Task: estimate the r2SCAN+D4 result for α-TiNBr.
Answer: B0 45 GPa

Task: estimate the r²SCAN result for TiSc8N6 (R-3, rhombohedral).
Answer: plasma energy ħω_p (r2SCAN) 3.06 eV, 300 K resistivity of 8-nm-wide square nanowires calculated with the r²SCAN functional 34.5 uOhm cm, ρph(77 K) from Ziman's formula with r2SCAN 1.41 uOhm cm, Drude relaxation time at 300 K 18.6 fs, r2SCAN relative temperature coefficient of the electron-phonon resistivity, d(ln ρ)/dT, at 300 K 0.471 % per K and resistivity anisotropy ρ_max/ρ_min (r2SCAN) 5.55

Q: What does r2SCAN+rVV10 give for K3SbSe4 (R3c, rhombohedral)?
A: The density ρ is 3.67 g/cm³, the energy relative to competing phases is -30 meV atom⁻¹ and the E_coh per atom is 3.07 eV atom⁻¹.

Task: estimate the r²SCAN result for K5AsS4Br2 (Amm2, orthorhombic).
Answer: calculated Kane energy parameter of the lowest vertical band-to-band transition 0.02 eV

Task: estimate the r²SCAN result for CdAg2GeTe2Se2(130) surface (C2, monoclinic) (remark: perhaps lowered by a distortion).
Answer: surface energy γ 0.31 J/m2

Q: What does r²SCAN give for SiSe (Pmna, orthorhombic)?
A: The high-frequency dielectric constant ε∞ (r2SCAN) is 5.76.

Task: estimate the r2SCAN, for the best-conducting or the mean polarisation result for Ga3Mg5Rb2 (I4/mmm, tetragonal).
Answer: energy of the first plasmon for the polarisation of highest conductivity or averaged over polarisations 9.78 eV

Task: estimate the r2SCAN, for the best-conducting or the mean polarisation result for Ni8Sc3Ca (R3m, rhombohedral).
Answer: energy of the first plasmon for the polarisation of highest conductivity or averaged over polarisations 9.78 eV

Task: estimate the r2SCAN+U result for V2SrO5 (Pmmn, orthorhombic).
Answer: calculated minimum direct band gap 1.73 eV

Q: What does r²SCAN give for InCu5 (P-62m, hexagonal)?
A: The λ × mean-squared phonon energy from r2SCAN (SOC correction included, if any) is 59 meV² and the ω_log (r2SCAN, with any SOC correction) is 12.0 meV.

Task: estimate the r²SCAN result for ZrTa3N6 (P21/m).
Answer: spectral width of the hyperbolic region 0.00 eV, chroma in the L*a*b* color space 7, perceptual lightness L* 63, CIELAB a* -1, b* -7 and minimum ħω_p over polarizations 1.30 eV

Q: What does r2SCAN+rVV10 give for Zn2HgSe3(010) surface (Cc, monoclinic)?
A: The ionization potential is 5.82 eV.